Calculated properties

When CoLi2O4Si in Pc (double counting: following, kelvin: 600) is calculated with PBEsol+DMFT at 600 K, the average long-lived magnetic moment of the Co atoms from DMFT is 2.9 Bohr magnetons.